Crystal  Space group  Method  Cell volume per atom [Å³ per atom]
Ni2AlSi  P21  r2SCAN meta-GGA  11.5
Dy7InI8Cl16  P2, #3  optB86b-vdW  33.6